First-principles data

r2SCAN predicts that the (010) surface of Fe8OsBe6Si9 (Cmmm) (no spin) has a workfunction of 4.77 eV.

PBEsol predicts that Li6Al2Si (01-11) (P-3m1) has a workfunction of 3.12 eV.

PBEsol gives Re2IrAl2 (105) (I4/mmm) a workfunction of 5.08 eV.

r2SCAN gives WRe (102) (P4/nmm) a workfunction of 4.98 eV.

r²SCAN+D4 predicts that Al2C (01-12) (R-3m) has a workfunction of 3.59 eV.

r2SCAN gives OsIr3Al4 (01-18) (R-3m) a workfunction of 5.05 eV.

r²SCAN+rVV10 gives the (131) surface of YGe3 (Cmcm) a workfunction of 3.93 eV.

PBEsol gives LuNiZnGe2 (116) (I-4m2) (treated as non-magnetic) a workfunction of 4.14 eV.

r²SCAN+rVV10 gives KBaCu2Sb2 (11-1) (P2_1/c) a workfunction of 3.55 eV.

r2SCAN gives CaNi2Si2 (105) (I4/mmm) (treated as non-magnetic) a workfunction of 3.58 eV.

PBEsol gives V4N5 (0001) (P6_3/mmc) a workfunction of 6.60 eV.

r2SCAN predicts that RhBe2 (001) (I4/mmm) has a workfunction of 4.04 eV.

r2SCAN predicts that Cr9C7N2 (110) (Immm) has a workfunction of 4.30 eV.

r2SCAN predicts that YTaB4 (11-24) (P6/mmm) has a workfunction of 3.53 eV.

r²SCAN+rVV10 gives BaGa4 (100) (I4/mmm) a workfunction of 3.58 eV.

r2SCAN predicts that ScTi2B4C (10-14) (P6_3/mmc) has a workfunction of 3.74 eV.

r²SCAN+rVV10 gives PtTe8 (013) (Fmmm) a workfunction of 4.65 eV.

r2SCAN gives the (101) surface of ScMnCo2Si2 (P21/m) a workfunction of 3.71 eV.

r2SCAN predicts that Sc2PdGa8 (113) (P4/mmm) has a workfunction of 4.41 eV.

r2SCAN gives Mg6Sn2Sb (11-22) (P-3m1) a workfunction of 4.21 eV.

r2SCAN predicts that the (111) surface of HfZnGa2 (P4/mmm) has a workfunction of 4.51 eV.

r2SCAN predicts that Hf2Zr2CuAu (103) (P4/mmm) has a workfunction of 3.98 eV.

r2SCAN gives Zr2Al5Si (11-1) (P2_1/m) a workfunction of 4.36 eV.

r2SCAN gives Fe2Ni (11-20) (P-3m1) a workfunction of 4.72 eV.

r2SCAN gives LiAl3 (112) (I4/mmm) a workfunction of 3.90 eV.

r2SCAN gives Y2Al2C3 (0001) (R-3m) a workfunction of 3.79 eV.

r2SCAN gives Hf3Be2C4 (0001) (R-3m) a workfunction of 4.00 eV.

r2SCAN predicts that Sc4As3Te (10-12) (P6_3/mmc) has a workfunction of 3.94 eV.

r²SCAN+rVV10 gives LaMgSb2 (010) (Pbcm) a workfunction of 4.03 eV.

r²SCAN+rVV10 gives Rb3O (11-20) (P6_3/mcm) a workfunction of 1.87 eV.

PBEsol predicts that YMgAl (11-20) (P6_3/mmc) has a workfunction of 3.83 eV.

r2SCAN predicts that Os3Al2Ge3 (100) (P-4n2) has a workfunction of 4.70 eV.